Within r²SCAN+rVV10, (dimethylamino)trimethylsilane adsorbed on clean Ta(110) surface (A = 1.23 nm² per cell) is found to have a shortest N–Ta distance between the molecule and the surface (N in the molecule, Ta in the surface) of 2.39 Å, a maximum adsorption-induced Si–N bond stretching in the molecule of 6 % and a net Bader charge of the adsorbed molecule of -0.13 e.